First-principles data

r2SCAN+rVV10 predicts that rhombohedral BaLaThCu3Sb4 [R3m] has a ΔH_f of -0.77 eV per atom.

r²SCAN predicts that tetragonal Mn4N3 [I4/mmm] has a cell volume per atom of 10.1 Å³ per atom.

Meep, on r2SCAN with the gap of HSE06 gives GaVO4 [P-1] an extinction ratio of the wire-grid polariser at a wavelength of 193 nm of 48.3 dB and a wire grid polarizer transmission (193 nm) of 28 %.

a model fitted to full electron-phonon transport (PBEsol, on bands fitted to HSE06's) gives α-TiNBr [Pmmn] (carriers: electrons) a maximum n-type power factor of 8 μW/(cm K²).

Boltzmann equation in the hybrid HSE06 predicts that antifluorite K2O [Fm-3m] (temperature: 300) has a mean phonon thermal conductivity at 300 K from Boltzmann transport with the HSE06 hybrid functional of 3.70 W/m·K, a lattice thermal conductivity along the least conductive direction at 300 K (BTE, HSE06) of 3.70 W/m·K, a highest-to-lowest directional ratio of lattice thermal conductivity κ_l at 300 K obtained by solving the BTE with HSE06 of 1.00, a HSE06 mean relative line width of the phonon modes at 300 K from the Peierls-Boltzmann equation of 7.80 % and a relative coherence contribution to the lattice thermal conductivity at 300 K (BTE, HSE06) of 8.00 %.

r²SCAN predicts that orthorhombic Mo3Al2Ge4 [C222] has a magnetization M of 0.00 μ_B/atom.

HSE gives Sr3SnI2 [Immm] a computed direct gap E_g^dir of 0.53 eV.

HSE predicts that orthorhombic Cs2CdSn [Cmcm] has a computed band gap E_g of 0.57 eV.

r2SCAN+rVV10 gives orthorhombic LiHgGaTe3 [C2221] a cell volume per atom of 31.1 Å³ per atom.

r2SCAN+D4 predicts that monoclinic SbBrF2 [P21/c] has a ΔH_f of -1.84 eV per atom.

GGA-PBEsol predicts that trigonal PdAuTlPb [P3m1] has a shear modulus μ of 18 GPa and a Young's modulus of elasticity of 51 GPa.

Boltzmann equation in the hybrid HSE06, with Na's mass set to 6.9 gives antifluorite Na2O (temperature: 300, grain: 20, mass of: Na, mass: 6.9) an off-diagonal share of the phonon thermal conductivity at 300 K in an HSE06 BTE calculation with the mass of one atomic species changed of 4.69 %, a 4ph share of the total scattering rate of heat-carrying phonons at 300 K (HSE06 phonon BTE, mass substitution on one element) of 13.0 %, a phonon mean free path at 50% cumulative lattice thermal conductivity at 300 K (BTE, HSE06, one element's mass changed) of 8.6 nm, a κ_L along a at 300 K (HSE06 BTE, one element's mass changed) of 10.89 W/m·K, a b-axis lattice thermal conductivity κ_lat at 300 K with mass substitution on one element (HSE06, phonon BTE) of 10.89 W/m·K and a κ_ph parallel to c at 300 K from the Peierls–Boltzmann equation at the HSE06 level, with one element assigned a different mass of 10.89 W/m·K.

r2SCAN+rVV10 predicts that rhombohedral Mn2ZnAl6Sb6Te3 [R3] has a ΔH_f of -0.32 eV per atom.

r²SCAN gives tetragonal Re2IrAl2 [I4/mmm] a shear modulus μ of 152 GPa and a Young's modulus of elasticity of 383 GPa.

Boltzmann equation in r2SCAN, with Ra's mass set to 137.3 gives rhombohedral Ra3La(BO3)3 [R-3] (temperature: 300, mass of: Ra, mass: 137.3) a relative coherence contribution to the lattice thermal conductivity at 300 K (BTE, r2SCAN, one element's mass changed) of 32.13 %, a four-phonon contribution to the total scattering rate of heat-carrying phonons at 300 K with one element's mass modified (BTE, r2SCAN) of 13.9 %, a mean free path above which phonons carry half of the heat at 300 K (Boltzmann transport equation, r²SCAN, altered mass for one element) of 15.6 nm, a lattice thermal conductivity along the a axis at 300 K from the Boltzmann transport equation in r2SCAN with the atomic mass of one element changed of 1.00 W/m·K, a κ_L along b at 300 K (r2SCAN, phonon BTE, modified mass for one element) of 1.00 W/m·K and a κ_L along c at 300 K (r2SCAN BTE, mass of one atomic species changed) of 1.11 W/m·K.

HSE predicts that tetragonal Be2PdS3 [P-4m2] has a magnetization M of 0.00 μ_B/atom.